Calculated properties

HgZn2SSe2 [Cm], (010) surface, 8.0 Å film | HISS | conduction band minimum below the vacuum level: 3.9 eV
matlockite-type BaFI (100) surface, 9.2 Å thin film | PBEsol | conduction band minimum below the vacuum level: 1.5 eV
Na2Cu2ZrS4 (010) surface [C2/m], 7.4 Å thin film | PBEsol | conduction band minimum below the vacuum level: 3.6 eV
P [P-3m1], 2D sheet, 2-layer slab | TASK | conduction band minimum below the vacuum level: 4.1 eV
Li2Ba2ThS5 [C2/m], (010) surface, 8.4 Å film | PBEsol | conduction band minimum below the vacuum level: 2.7 eV
B4P2AsSb (11-20) surface [R3m], 6.7 Å thin film | r2SCAN | conduction band minimum below the vacuum level: 4.8 eV
ordered Ge0.5Si0.5C (100) surface [Ama2], 5.3 Å thin film | rMS-RPBEl | conduction band minimum below the vacuum level: 4.4 eV
BeZn2Te3 [P3m1], (11-20) surface, 8.4 Å film | PBEsol | conduction band minimum below the vacuum level: 3.4 eV
YO2 (010) surface [C2/m], 9.3 Å thin film | PBEsol | conduction band minimum below the vacuum level: 1.3 eV
BaSe2S (100) surface [P-421m], 7.1 Å thin film | r2SCAN | conduction band minimum below the vacuum level: 3.9 eV
Sb2OS2 [Cmc21], (100) surface, 3.9 Å film | rVV10 (remark: doubtful: the cells may differ in a second way, such as a distortion that only some of them made, so their differences needn't come from the stated change) | conduction band minimum below the vacuum level: 4.2 eV
GeSSe, 2D sheet | HSE06 (remark: doubtful) | conduction band minimum below the vacuum level: 3.7 eV
BeO (0001) surface [P63/m], 8.3 Å thin film | SCAN | conduction band minimum below the vacuum level: 1.2 eV; vs lab value: BeO (P63mc): electron affinity = 1.5 eV
MgSn2Sb2 (010) surface [Cmc21], 8.6 Å thin film | r²SCAN+SOC | conduction band minimum below the vacuum level: 4.3 eV
RbInP [C2/m], (010) surface, 8.3 Å film | r2SCAN | conduction band minimum below the vacuum level: 1.9 eV
SrMg2As2 [P-3m1], (10-11) surface, 13.5 Å film | r2SCAN | conduction band minimum below the vacuum level: 2.1 eV
YHBrI [R3m], 2D sheet, 3-layer slab | rev-vdW-DF2 (remark: doubtful) | conduction band minimum below the vacuum level: 3.6 eV
Cd2In2O5 (11-20) surface [R3m], 5.3 Å thin film | r²SCAN+D3(BJ) | conduction band minimum below the vacuum level: 4.6 eV
InGaPSb (010) surface [Cm], 8.5 Å thin film | HSE06 | conduction band minimum below the vacuum level: 3.7 eV
BeHgZnS3 (100) surface [Imm2], 7.4 Å thin film | LDA | conduction band minimum below the vacuum level: 4.4 eV
Mg2Zn3Se4Te (11-20) surface [R3m], 8.2 Å thin film | PBEsol | conduction band minimum below the vacuum level: 3.7 eV
ordered Ba0.25Ca0.75Se (110) surface [P4/mmm], 12.2 Å thin film | HSEsol | conduction band minimum below the vacuum level: 2.1 eV
Pb2GeBr6 [P-31m], 2D sheet, 2-layer slab | LDA | conduction band minimum below the vacuum level: 4.5 eV
Cu3Nb2O8 (010) surface [P-1], 9.6 Å thin film | HSE06 (remark: not the ground state; doubtful) | conduction band minimum below the vacuum level: 2.2 eV
Ba2AuP (11-20) surface [R-3m], 13.9 Å thin film | PBEsol | conduction band minimum below the vacuum level: 2.8 eV
Li2InSbSe4 (100) surface [I-4m2], 8.4 Å thin film | PBEsol | conduction band minimum below the vacuum level: 4.6 eV
La2ZnCrO6 (11-20) surface [R-3], 5.5 Å thin film | HSE06 | conduction band minimum below the vacuum level: 2.8 eV
CaMgF4, (001) slab, thickness t ≈ 8 Å (ordered-cell indices), Br substitution at the outermost F sites | HSEsol | conduction band minimum below the vacuum level: 2.1 eV
Cs2AgRhF6 (110) surface [Fm-3m], 9.3 Å thin film | r2SCAN | conduction band minimum below the vacuum level: 4.2 eV
TaMoSe4, 2D sheet | r2SCAN | conduction band minimum below the vacuum level: 5.2 eV
In2GeS (110) surface [I-42d], 8.5 Å thin film | WC | conduction band minimum below the vacuum level: 3.9 eV
In2BP3 (100) surface [I-4m2], 3.7 Å thin film | PBEsol+D3 | conduction band minimum below the vacuum level: 4.1 eV